{"formula": "Cu", "sg": "Fm-3m", "case": "cleavage through a sheet of Ga on Cu sites in the (111) plane, 4.52 Ga per nm² or 1 per 4 primitive cells of the plane, neutral cell, cut between atomic planes 2.06 Å apart", "xc": "r2SCAN+rVV10 on r2SCAN geometries", "remark": "not checked against measurements", "change in the rigid work of separation per Ga atom (from the pure crystal's) [eV]": -0.53, "peak traction (in rigid separation, estimated at r2SCAN's peak opening) [GPa]": 21.9, "relative change in the peak traction (from the pure crystal's, estimated at r2SCAN's peak opening) [%]": -8.8}
{"formula": "Al", "sg": "Fm-3m", "case": "cleavage through a sheet of Ga on Al sites in the (111) plane, 3.63 Ga per nm² or 1 per 4 primitive cells of the plane, neutral cell, cut between atomic planes 2.30 Å apart", "xc": "RPBE on rescaled r2SCAN geometries", "remark": "not checked against measurements", "change in the rigid work of separation per Ga atom (from the pure crystal's) [eV]": -0.25, "peak traction (in rigid separation, estimated at r2SCAN's peak opening) [GPa]": 9.80, "relative change in the peak traction (from the pure crystal's, estimated at r2SCAN's peak opening) [%]": -9.4}